DFT results

- In6Ti5 [Immm], neutral titanium vacancy (site 3 of 3), supercell of 33 atoms, under titanium-rich conditions: r2SCAN+D3(BJ)-ATM formation energy 1.61 eV
- AgF8GaNi2 [Cmmm], neutral nickel vacancy, 24-atom supercell, referenced to the pure elements: r2SCAN+rVV10 (remark: doubtful: it includes the strain energy of another functional's geometry) formation energy 3.35 eV
- Mn4SnTi [F-43m], neutral tin on the titanium site, 24-atom supercell, referenced to the pure elements: r²SCAN (remark: doubtful: it includes the strain energy of another functional's geometry) formation energy 2.73 eV
- COZr4 [Pnc2], neutral oxygen vacancy, 24-atom supercell, referenced to the pure elements: r²SCAN formation energy 6.11 eV
- IrMo2Rh [Pmm2], neutral rhodium vacancy, 32-atom supercell, referenced to the pure elements: PBEsol formation energy 3.45 eV
- ordered In0.75Ga0.25Sb [Pmm2], neutral antimony vacancy (next to 1 Ga and 3 In), 32-atom supercell, referenced to the pure elements: PET-OMAD-S (machine-learned potential) formation energy 2.16 eV
- Pt3NiCu4 [Amm2], neutral Cu vacancy (next to 7 Cu, 1 Ni and 4 Pt), 32-atom cell, from the pure elements: MACE-MPA-0 (machine-learned potential) formation energy 1.31 eV
- BPt4Sr [P6/mmm], neutral platinum vacancy (13-fold site), 36-atom supercell, referenced to the pure elements: HSE06 (remark: doubtful: it includes the strain energy of another functional's geometry) formation energy 1.92 eV
- In2N8Sc3Y3 [P2/m], neutral nitrogen vacancy (next to 1 In, 2 Sc and 3 Y), 32-atom supercell, referenced to the pure elements: PET-OMat-S (machine-learned potential) formation energy 2.94 eV
- HfMg2Sc3 [P4/mmm], neutral scandium interstitial, 24-atom supercell, referenced to the pure elements: PBEsol (remark: doubtful) formation energy 3.12 eV
- ordered Rb0.5K1.5AgSb [Pm], neutral potassium vacancy (site 3 of 3), 32-atom supercell, referenced to the pure elements: r2SCAN+D3(BJ) formation energy 2.02 eV
- In5Se8 [I-4m2], neutral indium on the selenium site (3-fold site), supercell of 26 atoms, under selenium-rich conditions: PBEsol formation energy 0.56 eV